DFT results

Within r2SCAN+rVV10, from the Fermi surface, In3Te2 (space group R-3m) is found to have a mean plasma energy ħω_p of 4.49 eV.

CHf2Se MAX phase was studied in r2SCAN+rVV10, from the Fermi surface, where its mean plasma energy ħω_p equals 3.25 eV.

Within r2SCAN, from the Fermi surface, PbTaSe2 (space group P-6m2) is found to have a mean plasma energy ħω_p of 4.04 eV.

Within r2SCAN, from the Fermi surface, Au4CaMg2 (space group I4/mmm) is found to have a mean plasma energy ħω_p of 5.44 eV.

Within r2SCAN, from the Fermi surface, AsPt5Zn (space group P4/mmm) is found to have a mean plasma energy ħω_p of 4.22 eV.

Within r2SCAN, from the Fermi surface, SY2 (space group P4/nmm) is found to have a mean plasma energy ħω_p of 2.46 eV.

Ga3Y2 (space group I4/mmm) was studied in r2SCAN, from the Fermi surface, where its mean plasma energy ħω_p equals 5.36 eV.

Within r2SCAN, from the Fermi surface, CuIn2Se4 (space group I-4) is found to have a mean plasma energy ħω_p of 2.47 eV.

Ge3Te4 (space group R-3m) was studied in r2SCAN, from the Fermi surface, where its mean plasma energy ħω_p equals 4.30 eV.

Within r2SCAN, from the Fermi surface, GaS4Sc5 (space group I4/m) is found to have a mean plasma energy ħω_p of 3.81 eV.

GeTeZr2 (space group R3m) was studied in r2SCAN, from the Fermi surface, where its mean plasma energy ħω_p equals 0.96 eV.

Si3Zr5 (space group I4/mcm) was studied in r2SCAN, from the Fermi surface, where its mean plasma energy ħω_p equals 2.65 eV.